First-principles data

Compound; Space group; System; Method; Remark; Result
ordered IrIn0.5Ga0.5; P4/mmm; -; OFR2; -; computed band gap 0.00 eV
RhV4; C2/m; -; PBEsol; -; volume 13.0 Å³/atom
In6Al2N5P3; Cm; neutral In vacancy (site 6 of 6), 32-atom cell; r2SCAN+SOC; -; density of states within about 0.4 eV of the Fermi level 0.341 states/eV per atom
Ta4W3; R-3m; zirconium substitutional on tantalum (Zr_Ta) (next to 4 Ta and 4 W), site fraction 1/16; AM05; -; density of states within about 0.4 eV of the Fermi level 0.876 states/eV per atom
wolframite-type FeVO4; P2/c; (001) surface, 4.8 Å film; PBEsol; "not the ground state; doubtful: the result may have an error that comes from the set-up or the analysis"; largest spin moment on one atom 3.571 μB
MgNb2O8Zr; P2; lutetium substitutional on zirconium (Lu_Zr), site fraction 1/4; r2SCAN+rVV10; doubtful: it includes the strain energy of another functional's geometry; substitution energy 2.48 eV
As4Ga4In3P3; Cm; selenium substitutional on phosphorus (Se_P) (site 2 of 3), site fraction 1/9; HSE06; doubtful; computed widest gap near the Fermi level 0.369 eV
InIr2O6; P-31m; neutral nitrogen at an interstitial site (N_i), simulation box of 27 atoms; PBEsol; -; "density of states within about 0.4 eV of the Fermi level 0.508 states/eV per atom; spin polarisation near the Fermi level -2.44 %; net spin moment of the cell 0.785 μB; largest spin moment on one atom 0.127 μB"